Computed values

According to r2SCAN+rVV10, GeH4 on an initially clean (100) surface of Si0.5Ge0.5 with tilted (buckled) dimers in a p(2×2) arrangement (coverage 0.82 per nm², intact) (remark: one random arrangement of the alloy) has a deformation energy of the surface of 0.09 eV, a deformation energy of the adsorbate of 0.14 eV, an interaction energy of the deformed adsorbate and surface of -0.72 eV, a nonlocal dispersion term of the adsorption energy of -0.20 eV, a zero-point energy change on adsorption of 0.02 eV and a highest harmonic wavenumber of the adsorbate of 2209 cm-1.
According to rev-vdW-DF2, Zn on Ga's site in free-standing monolayer GaTe (remark: a lower bound, as the guest's own compounds aren't counted; not checked against measurements) has a formation energy when neutral (Ga-rich, with Zn from hcp Zn) of 0.68 eV and a formation energy when neutral (Te-rich, with Zn from hcp Zn) of 0.11 eV.
At the r²SCAN level, a Ga atom (bonded to 4 O; 3.72 Å from the defect) at an O vacancy holding one H (charge +1; as H on metal; the missing O was bonded to 2 Ga and 2 Zn; nearest metals Zn at 1.7 Å, Ga at 1.7 Å, Ga at 2.3 Å, Zn at 2.6 Å and Zn at 3.6 Å) in glassy InGaZnO4 (remark: not checked against measurements; a learned potential made the glass; without the cell's charged background, about 0.2 eV higher per unit of positive charge; with the core hole its sign may differ) shows an initial-state Ga 1s binding-energy shift (relative to its element's mean in the defect-free film) of 0.44 eV and an initial-state Ga 1s binding-energy shift (relative to the same atom without the defect) of 0.16 eV.
According to optB88-vdW//rev-vdW-DF2, Si3H8 adsorbed on Si-terminated Mo3Si(110) (remark: the same calculation in rev-vdW-DF2 missed its lab check) has an adsorption energy (negative if bound) of -1.95 eV and a formation energy (against SiH4(g) and H2(g)) of -1.76 eV.
At the r2SCAN ΔSCF on r2SCAN+rVV10 geometries level, a surface Mo atom (bonded to H and 10 Mo; level with the adsorbate-free surface's top heavy atom; one of 6 alike) beside reacted AsH3 (split into As (on Mo) and 3 × H (on Mo)) on bare Mo(110) (coverage 0.89 per nm²) (remark: its lab check passed, but had no case like this; other products may be lower) shows a core-level Mo 3d5/2 binding energy (from the Fermi level, calibrated to one measured line) of 227.73 eV, a core-level Mo 3d5/2 binding-energy shift (relative to the substrate's own line) of -0.17 eV, an initial-state part of the Mo 3d5/2 shift (relative to the substrate's own line) of -0.08 eV and a final-state (screening) part of the Mo 3d5/2 shift (relative to the substrate's own line) of -0.09 eV.
According to PBE0-D3(BJ) on r2SCAN+rVV10 geometries, the reaction Si-CH3 + HF → Si-F + CH4 of one molecule with one Si-CH3 bond in hydrogenated amorphous silicon carbide (SiC:H) with 42% H (modelled as Si40C44H60) (at one 1.88 Å bond picked as typical, with the attacked Si bonded to 1 H and 3 C, and the leaving C to 3 H and 1 Si at angles of 109°, 111° and 115° to the bond) (remark: the same calculation in r2SCAN+rVV10 missed its lab check on reaction energies; the glass is a bond-switching model) has a reaction energy (from the free gas and the empty glass, with the by-product removed to the gas, negative if favourable) of -1.52 eV.
At the transition-state theory on optB88-vdW//r2SCAN+rVV10 level, the reaction O-H* + Ru(EtCp)2 → O-Ru(EtCp)* + EtCpH (Ru(EtCp)2 = bis(ethylcyclopentadienyl)ruthenium) at a full inhibitor layer of trimethoxy(propyl)silane (bound by Si(nPr)(OMe)3 + H* → SiC5H13O2* + CH4O; 2.0 per nm²), less one molecule per cell, on amorphous WO3 surface bearing 4.1 OH groups per square nanometer, a model of the native oxide on W metal (1.46 nm² cell, gas at 10 Pa) (remark: not checked against measurements; one patch of a glass that a learned potential made; with estimated vibrations) shows a Arrhenius activation energy of desorption of the gaseous product (250 °C) of 1.02 eV and a log10 of the rate constant of desorption of the gaseous product in s⁻¹ (250 °C) of 9.8.
At the PBEsol ΔSCF on r2SCAN+rVV10 geometries level, a Cl atom (bonded to B) of intact adsorbed BCl3 on Ru(0001), with a quarter layer of O in hcp hollows (2×2) (coverage 0.99 per nm²) (remark: its lab check passed, but had no case like this; at best metastable, as a reacted form is lower) shows a core-level Cl 2p3/2 binding energy (from the Fermi level, calibrated to one measured line) of 198.73 eV.
At the r2SCAN-D4/SMD//B3LYP-D4 level, the aqueous-phase reaction between CH3C(O)OOH and SiH(OH)2(SiH3) forming CH3COOH and SiH(OH)2(OSiH3) (undissociated molecules at 1 mol/L in pure water, no explicit solvent) (remark: checked against only a few measurements) shows a Gibbs energy of reaction at 25 °C of -533.2 kJ/mol.
At the r2SCAN + T-matrix and Boltzmann transport level, a substitutional Ta impurity at the B site (TaB) in c-boron monophosphide (charge +2, Ta relaxed off the site, no free-carrier scattering, 1e20 defects/cm³) (remark: this method missed its lab check on dopants that give free carriers) shows a lattice thermal conductivity at 300 K (with only the defect's mass change) of 123 W/(m K) and a lattice thermal conductivity at 300 K (with only the defect's force-constant change) of 200 W/(m K).
According to PBEsol ΔSCF on r2SCAN+rVV10 geometries, a C atom (bonded to 3 H and Si; one of 2 alike) of intact adsorbed SiMe2(NMe2)2 on hydroxylated monoclinic HfO2(-111), with 2.3 terminal OH and 2.3 bridging OH per nm² (coverage 0.76 per nm²) (remark: not checked against measurements) has a core-level C 1s binding-energy shift (relative to C bonded to 3 H and Si in gaseous SiMe2(NMe2)2) of -0.19 eV.
According to GGA-PBEsol, an adsorbed Si atom on C49 HfSi2(021) with Si termination (top atoms shifted to the lowest form found in the cut's own cell) (remark: not checked against measurements; may include the magnetism of the slab's underside; uses lower magnetic states in which it wasn't relaxed) has an effective formation energy (against the bulk, stoichiometric crystal at 300 °C) of 0.35 eV.
According to r2SCAN with spin–orbit coupling + Boltzmann transport with a constant mean free path, WP2 [C2/m] (r2SCAN structure, axes b < c < a) (remark: not checked against measurements) has a transverse orbital magnetoresistance Δρ/ρ (averaged over three axes, with field times mean free path at 100 T nm) of 1.0 %, a transverse orbital magnetoresistance Δρ/ρ (averaged over three axes, with field times mean free path at 1000 T nm) of 49 %, a longitudinal orbital magnetoresistance Δρ/ρ (averaged over three axes, with field times mean free path at 100 T nm) of 0.41 % and a longitudinal orbital magnetoresistance Δρ/ρ (averaged over three axes, with field times mean free path at 1000 T nm) of 12 %.
At the ωB97M-V//ωB97X-D3(BJ) level, gaseous MoSCl2⁻ (quartet, anion of: dichlorosulfidomolybdenum) (remark: the doublet is spin-contaminated, so the true gap may differ much) shows an electronic energy of the doublet relative to the quartet of 0.33 eV.
According to CCSD(T)//ωB97X-D3(BJ), the gas-phase dissociative ionization e⁻ + MoCl(NMe2) → MoCl⁺ + NMe2 + 2 e⁻ (remark: not checked against measurements) has a thermochemical threshold energy at 0 K of 11.30 eV.
According to optB88-vdW//r2SCAN+rVV10, the reaction CF3COOH → O2CCF3* + H* on clean (111) facet of Cu (0.88 nm² cell) (remark: r2SCAN+rVV10 missed its lab check on barriers) has an activation barrier (from the adsorbed state) of 0.54 eV and a transition-state energy (relative to the separated reactants) of 0.08 eV.
At the LAK on r2SCAN geometries level, a Zn atom (bonded to 4 O; 2.68 Å from the defect) at an O vacancy holding two H (charge +2; as one H on metal and a hydroxyl; the missing O was bonded to 2 Ga and 1 Zn; nearest metals Ga at 1.7 Å, Ga at 2.1 Å, Zn at 2.2 Å, Zn at 3.3 Å and Zn at 3.5 Å) in amorphous ternary oxide containing gallium and zinc in a mole ratio of 1 to 1 (remark: such values missed their lab check; a learned potential made the glass) shows a quadrupole coupling C_Q of ⁶⁷Zn of -23.8 MHz.
According to rev-vdW-DF2, CH2C* dissociation into CH2* and C* on the Hf/N-terminated HfN(100) surface (remark: the program warned about an electronic state; the barrier may be too low, as DFT didn't follow the whole path) has a C-C distance in the transition state (breaking bond) of 2.41 Å, a magnitude of the transition state's imaginary frequency (rigid slab) of 208 cm-1, a net Bader charge on the adsorbate in the transition state of -1.35 e and a zero-point correction to the forward barrier of -0.05 eV.
According to HSE06 on r2SCAN+rVV10 geometries, a free-standing (110) film of 6 cation layers cut from tetragonal (P42/nmc) ZrO2 (indexed on a 3.6 × 3.6 × 5.2 Å cell, at -3% biaxial strain, bare) (remark: not checked against measurements; it may have no barrier to the lower form; only metastable) has a surface energy (mean of both faces, relative to the equally strained crystal) of 1.57 J/m2, an energy relative to the bulk monoclinic (P21/c) phase without strain of 579.3 meV per cation and a magnitude of the difference between its faces' vacuum levels of 0.00 eV.
According to r2SCAN on PBEsol geometries, randomly distributed substitutional Nb on Al sites in niobium trialuminide [I4/mmm] (D022 structure, 3.1 per 100 lattice sites, or 4% of the Al sites) has a rough share of the projected density of states at the Fermi level (on Al) of 10 % and a rough share of the projected density of states at the Fermi level (on Nb) of 90 %.
According to CCSD(T)//ωB97X-D3(BJ), gaseous AgH (name: silver monohydride) (remark: not checked against measurements) has a vertical ionization energy of 9.37 eV, an adiabatic ionization energy of 9.33 eV, a vertical electron affinity of 0.50 eV, an adiabatic electron affinity of 0.54 eV and an anion vertical detachment energy of 0.57 eV.
At the harmonic transition-state theory on rev-vdW-DF2 level, the reaction Si3H8* → SiH3SiH2* + SiH3* on Mo/Si-terminated tetragonal MoSi2(110) (remark: this method missed its lab check on barriers; it probably has a faster way to split) shows a log10 of the reaction probability per collision from the gas (300 °C) of 0.0.
According to scalar-relativistic MP2, an isolated pair of neutral Rb and Te atoms (lowest electronic state found, relative to the separate atoms) (remark: not checked against measurements) has an interaction energy (2.6 Å apart) of -1.062 eV.
According to r²SCAN, Al2NiY [Cmcm] (r2SCAN structure, axes a < c < b) has a mean Fermi velocity of 5.56 ×10⁵ m/s.
According to CCSD(T)//ωB97X-D3(BJ), the gas-phase DEA channel Te(SH)2 + e⁻ → Te(SH)⁻ + SH (remark: not checked against measurements) has a thermochemical threshold energy at 0 K of 0.10 eV.
According to DD-PBE0, a-InGaZnO (In:Ga:Zn = 1:4:1) with one O atom replaced by N (at an O site originally bonded to Ga at 1.81 Å, Ga at 1.93 Å, Ga at 1.94 Å, Fermi level at the conduction band minimum, against ½N2 and ½O2) (remark: a learned potential made the glass; not checked against measurements, and a related check on crystals missed; one site in one model; includes a lasting rearrangement of the glass) has a formation energy (charge -1) of 2.48 eV.
According to r2SCAN+rVV10//rev-vdW-DF2, isomerization of cyclic CCHCHCHCH(ads) to CHCHCHCHC(ads) over Al/Ni-terminated NiAl (110) (remark: the same calculation in rev-vdW-DF2 missed its lab check) has an activation barrier from the adsorbed reactant of 1.16 eV.
At the r2SCAN+rVV10//rev-vdW-DF2 level, TiI3 adsorbate on Al-terminated γ-TiAl (110) (remark: the same calculation in rev-vdW-DF2 missed its lab check; the slab's lower magnetic state isn't used) shows an adsorption energy (negative if bound) of -3.00 eV and a formation energy (against Ti(s), HI(g) and H2(g)) of -5.82 eV.
At the PBE0-D3(BJ)//ωB97X-D3(BJ) level, the gas-phase ion-pair formation e⁻ + ScH(NHMe)2 → Sc(NHMe)2⁺ + H⁻ + e⁻ (remark: not checked against measurements) shows a thermochemical threshold energy at 0 K of 7.92 eV.
According to harmonic transition-state theory on rev-vdW-DF2, the surface reaction NO(ads) → N(ads) + O(ads) on Al-terminated θ-CuAl2(001) (remark: this method missed its lab check on barriers; the saddle has no imaginary mode on a rigid slab; the surface itself rearranges) has a log10 of the forward rate constant in s⁻¹ (200 °C) of 11.6, a log10 of the forward rate constant in s⁻¹ (300 °C) of 11.8, a log10 of the forward rate constant in s⁻¹ (400 °C) of 12.0 and a log10 of the backward rate constant in s⁻¹ (300 °C, per site at unit coverages) of -19.7.
According to RPBE//rev-vdW-DF2, SiHF adsorbed on Si-terminated TaSi2(10-12) (remark: the same calculation in rev-vdW-DF2 missed its lab check; the surface itself rearranges) has a formation energy (against HF(g), SiH4(g) and H2(g)) of -1.32 eV.
According to DFT-LDA, titanium-doped HfO2, monoclinic P21/c polymorph, 6.25% cation-site doping (clamped to the polar phase's (111) plane at +3% biaxial strain, in its own lowest orientation, one quasi-random Hf30Ti2O64 cell) (remark: not checked against measurements) has a mean static permittivity (at fixed strain) of 20.0, a static permittivity normal to the film (at fixed strain, with its long axis at about 55° to the film's normal, its twofold axis at about 55° to the film's normal and the normal within its obtuse angle) of 20.3, a mean optical permittivity of 5.27, a lowest principal static permittivity (at fixed strain) of 15.7, a middle principal static permittivity (at fixed strain) of 21.2 and a highest principal static permittivity (at fixed strain) of 23.0.